Simulation summary

orthorhombic As2 Cl1 La3 (#71)
functional: isotropic Eliashberg theory in r2SCAN
superconducting temperature by isotropic Eliashberg theory in r2SCAN, with any correction for spin-orbit coupling: 0.0 K

rhombohedral Al3 Pd3 Pt1 Si1 (#146)
functional: Meep, on r2SCAN
contrast of the mask's dense lines: 97.1 %
mask's difference in best focus between two pitches: 5.3 nm

monoclinic Cu1 Na4 O3 (#9), start: r²SCAN
functional: G0W0 from r2SCAN
band gap by G0W0 from r2SCAN: 2.96 eV
least direct gap within one spin by G0W0 from r2SCAN: 2.99 eV
splitting of the conduction edge between the spins by G0W0 from r2SCAN: 0.18 eV
splitting of the valence edge between the spins by G0W0 from r2SCAN: 0.13 eV

cubic Cu1 In2 Se4 (#227)
functional: r2SCAN+rVV10
bulk modulus: 70 GPa